Simulation summary

Crystal & Symmetry & Case & Method & ΔE vs. the undeformed cell [meV atom⁻¹] & Tangential stress [GPa] \\
\hline
MgGaTlSe$_2$Te$_2$ & No. 5 & [001]–[010] shear strain: +1.5% & AM05 & 0.361 & 0.251 \\